Computed values

compound, space group, system, theory, remark, result
In₃P₂Sb, P3m1, "Sn-on-Sb substitution, 1 in 4", LDA, doubtful: it includes the strain energy of another functional's geometry, energy of substitution 0.50 eV
SnGeTe2, -, sheet, r²SCAN+rVV10, doubtful, ionization potential 4.49 eV